DFT results

* diamond-cubic Ge [Fd-3m], vacancy of Ge next to interstitial H, net spin 1 μB at charge 0 and 0 μB at charge -1: DD-r2SCAN (remark: the spin is unsure) acceptor level (0/−) above Ev 0.16 eV, acceptor level (0/−) below Ec 0.54 eV
* 4H-SiC [P63mc], interstitial H next to interstitial H, net spin 1 μB at charge -1 and 0 μB at charge -2: r²SCAN (remark: one charge is never the lowest (negative U); the pair isn't bound at some charges; this method missed its lab check) double acceptor level (−/2−) above Ev 1.18 eV, double acceptor level (−/2−) below Ec 1.43 eV
* an extra Li atom in amorphous Si4O5N2, mean over cells' lowest sites: HSE06 on r2SCAN geometries (remark: not checked against measurements; a learned potential made the glass; charge or spin leaves the guest in some cells) donor level (+/0) above Ev 3.44 eV
* added Ga atom in a-Si2N2O, mean over cells' lowest sites: HSE06 on r2SCAN geometries (remark: not checked against measurements; a learned potential made the glass; the guest binds to a flaw of the glass in some cells) transition level (3+/+) above Ev 0.55 eV
* InGaZnO4 [P2/m], vacancy–Sn complex (Va_O–Sn_Ga), with its cations ordered, on the O site with 2 Ga + 2 Zn neighbours at a mean 1.99 Å, net spin 1 μB at charge +2 and 0 μB at charge +1: DD-r2SCAN (remark: one charge is never the lowest (negative U); the pair isn't bound at some charges) double donor level (2+/+) above Ev 1.64 eV, double donor level (2+/+) below Ec 2.44 eV
* β-Si3N4, Os substituting for Si, net spin 2 μB at charge -4 and 1 μB at charge -5, in a metastable form at charge -4: HISS (remark: one charge is never the lowest (negative U); an unsure charge correction; this method missed its lab check) transition level (4−/5−) above Ev 4.80 eV, transition level (4−/5−) below Ec 1.82 eV
* isolated F adatom on an unsupported 1T-PtSe2 monolayer: r2SCAN+rVV10 + SOC (remark: such values missed their lab check) donor level (+/0) above Ev 0.11 eV, donor level (+/0) below Ec 1.28 eV, (+1/0) charge transition level relative to the vacuum level -5.64 eV, acceptor level (0/−) above Ev 0.81 eV, acceptor level (0/−) below Ec 0.59 eV, (0/-1) charge transition level relative to the vacuum level -4.95 eV
* CdI2-type HfS2, Mo interstitial: r2SCAN+rVV10 with HSE06 band edges (remark: a lower state may be missing; less sure for a partly filled d or f shell) triple donor level (3+/2+) above Ev 0.81 eV, triple donor level (3+/2+) below Ec 1.04 eV
* an extra Ru atom in borosilicate glass with four B to 15 Si, mean over cells' lowest sites: r²SCAN (remark: not checked against measurements; the glass is a bond-switching model) double donor level (2+/+) above Ev 1.11 eV, donor level (+/0) above Ev 3.40 eV, acceptor level (0/−) above Ev 4.31 eV
* zinc-blende CdTe [F-43m], Cu on Cd's site: DD-RSH-CAM (remark: spin-orbit coupling matters here, and is left out; less sure for a partly filled d or f shell; this method missed its lab check) acceptor level (0/−) above Ev 0.76 eV, acceptor level (0/−) below Ec 1.21 eV [lab value: CdTe (F-43m): defect level above the valence band 0.15 eV (for Cu, acceptor, photoluminescence)]
* baddeleyite-type HfO2, Ir substituting for Hf, net spin 3 μB at charge +2 and 2 μB at charge +1, in a metastable form at charge +1: DD-r2SCAN (remark: the spin is unsure) double donor level (2+/+) above Ev 1.26 eV, double donor level (2+/+) below Ec 5.32 eV
* Bi adatom on free-standing monolayer 2H-WSe2: rev-vdW-DF2 (remark: such values missed their lab check) donor level (+/0) above Ev 0.08 eV, donor level (+/0) below Ec 1.52 eV, (+1/0) charge transition level relative to the vacuum level -5.23 eV, acceptor level (0/−) above Ev 1.72 eV, acceptor level (0/−) below Ec -0.12 eV, (0/-1) charge transition level relative to the vacuum level -3.59 eV
* alpha-quartz SiO2 [P3_221], P substituting for Si, net spin 0 μB at charge +1 and 1 μB at charge 0: r²SCAN (remark: one charge is never the lowest (negative U); this method missed its lab check) donor level (+/0) above Ev 5.40 eV, donor level (+/0) below Ec 1.21 eV
* α-Al2O3, Ru substituting for Al, net spin 1 μB at charge -4 and 0 μB at charge -5: HSE (remark: one charge is never the lowest (negative U); an unsure charge correction) transition level (4−/5−) above Ev 7.53 eV, transition level (4−/5−) below Ec 0.58 eV
* LiNbO3-type LiTaO3, W substituting for Li: r2SCAN with HSE06 band edges (remark: spin-orbit coupling matters here, and is left out; less sure for a partly filled d or f shell; the host's gap is unsure) double donor level (2+/+) above Ev 4.17 eV, double donor level (2+/+) below Ec 1.26 eV, transition level (+/−) above Ev 4.37 eV, transition level (+/−) below Ec 1.07 eV
* ordered Ge0.25Si0.75 [P-4m2], I substituting for Ge, an ordered alloy: r2SCAN with HSE06 band edges (remark: this method missed its lab check) donor level (+/0) above Ev 0.80 eV, donor level (+/0) below Ec 0.12 eV
* anatase TiO2, As substituting for O: DD-RSH-CAM (remark: an unsure finite-size correction; this method missed its lab check) transition level (7+/5+) above Ev 2.88 eV, transition level (7+/5+) below Ec 1.78 eV
* Sn_Si in free-standing monolayer WSi2N4: rev-vdW-DF2 (remark: an unsure charge correction; such values missed their lab check) double acceptor level (−/2−) above Ev 1.50 eV, double acceptor level (−/2−) below Ec 0.58 eV, (-1/-2) charge transition level relative to the vacuum level -3.85 eV
* bixbyite Dy2O3, Zr substituting for Dy, on the 8a site with 6 O neighbours at a mean 2.28 Å: HSE (remark: less sure for a partly filled d or f shell; a lower state may be missing; the host's gap may be too narrow; this method missed its lab check) donor level (+/0) above Ev 5.08 eV, donor level (+/0) below Ec 0.39 eV
* Br adatom on free-standing monolayer 2H-MoS2: rev-vdW-DF2 (remark: such values missed their lab check) donor level (+/0) above Ev 0.10 eV, donor level (+/0) below Ec 1.62 eV, (+1/0) charge transition level relative to the vacuum level -6.06 eV, acceptor level (0/−) above Ev 1.13 eV, acceptor level (0/−) below Ec 0.60 eV, (0/-1) charge transition level relative to the vacuum level -5.03 eV
* ZrO2 [Pca2_1], Re substituting for Zr: DD-RSH-CAM (remark: spin-orbit coupling matters here, and is left out; less sure for a partly filled d or f shell) transition level (−/3−) above Ev 5.43 eV, transition level (−/3−) below Ec 1.03 eV
* trigonal YOF, B substituting for O: r2SCAN with HSE06 band edges (remark: an unsure finite-size correction; the host's gap may be too narrow) triple acceptor level (2−/3−) above Ev 5.73 eV, triple acceptor level (2−/3−) below Ec 0.91 eV
* added Co atom in a-Si2N2O, mean over cells' lowest sites: DD-PBE0 on r2SCAN geometries (remark: not checked against measurements; a learned potential made the glass; the guest binds to a flaw of the glass in some cells; this method may prefer other sites) donor level (+/0) above Ev 2.99 eV, acceptor level (0/−) above Ev 4.19 eV
* trigonal LiNbO3, La substituting for Li: HSE (remark: less sure for a partly filled d or f shell; the host's gap is unsure) double donor level (2+/+) above Ev 4.35 eV, double donor level (2+/+) below Ec 0.88 eV
* wurtzite AlN [P63mc], B on Al's site next to Li on Al's site, in its lowest form at each charge: DD-r2SCAN (remark: not checked against measurements) acceptor level (0/−) above Ev 1.68 eV, linear pressure coefficient of ε(0/-1) − E_VBM -1 meV/GPa, pressure coefficient of EC − ε(0/-1) 45 meV/GPa
* AlAs, Na substituting for Al: DD-RSH-CAM donor level (+/0) above Ev 0.48 eV, donor level (+/0) below Ec 1.76 eV, acceptor level (0/−) above Ev 0.74 eV, acceptor level (0/−) below Ec 1.50 eV, double acceptor level (−/2−) above Ev 1.09 eV, double acceptor level (−/2−) below Ec 1.14 eV
* HfZrO4 [P-1], B on Hf's site, an ordered alloy: r2SCAN with HSE06 band edges + a polaron self-interaction correction (remark: the host's gap may be too narrow; the carriers probably lie mostly on the host's atoms; this method missed its lab check) acceptor level (0/−) above Ev 1.11 eV, acceptor level (0/−) below Ec 4.27 eV
* GaN, K substituting for Ga, net spin 1 μB at charge +1 and 2 μB at charge 0: DD-r2SCAN (remark: the spin is unsure; may be a broken-symmetry spin state) donor level (+/0) above Ev 1.04 eV, donor level (+/0) below Ec 2.65 eV
* alpha-quartz GeO2 [P3_121], Sn substituting for Ge: DD-RSH-CAM (remark: the host's gap may be too wide) donor level (+/0) above Ev 2.12 eV, donor level (+/0) below Ec 6.54 eV
* monolayer penta-PdS2 (free-standing) containing Au_Pd: HSE (remark: such values missed their lab check) donor level (+/0) above Ev 0.82 eV, donor level (+/0) below Ec 1.37 eV, (+1/0) charge transition level relative to the vacuum level -5.38 eV, acceptor level (0/−) above Ev 2.22 eV, acceptor level (0/−) below Ec -0.03 eV, (0/-1) charge transition level relative to the vacuum level -3.99 eV
* W on B's site in free-standing monolayer h-BN: r2SCAN+rVV10 + SOC (remark: such values missed their lab check) double donor level (2+/+) above Ev -1.51 eV, (+2/+1) charge transition level relative to the vacuum level -7.55 eV, donor level (+/0) above Ev 0.96 eV, (+1/0) charge transition level relative to the vacuum level -5.08 eV, acceptor level (0/−) above Ev 4.59 eV, (0/-1) charge transition level relative to the vacuum level -1.46 eV
* sinoite (Si2N2O), vacant O site, net spin 1 μB at charge -1 and 0 μB at charge -2: HISS (remark: this method missed its lab check) double acceptor level (−/2−) above Ev 6.99 eV, double acceptor level (−/2−) below Ec 0.44 eV